First-principles data

formula, symmetry, case, method, remark, result
interstitial P in amorphous Ti35Al15N50, -, "relaxed from the largest voids, mean over sites", r²SCAN, a learned potential made the glass, atoms-in-molecules (AIM) charge on P in its relaxed site -1.16 e; P Bader volume at the local minimum 23.3 Å3; magnetic moment of P at its equilibrium site 0 μ_B; relaxed NN distance around P 2.06 Å
InP, -, "P_{i} center, charge +3", r²SCAN, -, "P Bader charge (one atom, 0.0 Å from the defect center) 0.11 e; P Bader charge (mean of 4 atoms, 2.4 Å from defect centre) -0.72 e; In Bader charge (mean of 6 atoms, 3.2 Å from defect centre) 0.82 e; P Bader charge (mean of 5 atoms, 5.0 Å from defect centre) -0.80 e; In Bader charge (mean of 3 atoms, 5.2 Å from defect centre) 0.81 e"
cubic Al, No. 225, "P_{i} center, most stable site, P next to 6 Al, host Al displaced off the lattice sites", r²SCAN, -, Bader charge on P -2.75 e; V_Bader(P) 25.5 Å3
"ZrO2(-111) (monoclinic, hydroxylated, bridging OH at 4.5 nm⁻²)", -, "P atom (in ClP; bonded to Cl, and to 2 O of the surface) of reacted PCl3 (split into ClP (on O) and 2 × Cl (on Zr)), coverage 0.75 per nm²", r2SCAN on r2SCAN+rVV10 geometries, other products may be lower, "Q_Bader of P (ground state) 1.92 e; net Bader charge of the core-ionized phosphorus atom, core-hole charge included 1.66 e; extra electrons in the adsorbate's Bader volumes with the core hole relative to the ground state (overestimate of charge transfer) 0.71"
cubic TaC, No. 225, "V_Ta–P complex, P next to 3 C", r²SCAN, -, Bader charge on P 1.52 e; V_Bader(P) 8.8 Å3
GaP, -, "As_{Ga} center, charge +2", r²SCAN, "metastable, as the same atoms form a lower defect", "P Bader charge (mean of 4 atoms, 2.4 Å from defect centre) -0.56 e; Ga Bader charge (mean of 11 atoms, 3.9 Å from defect centre) 0.80 e"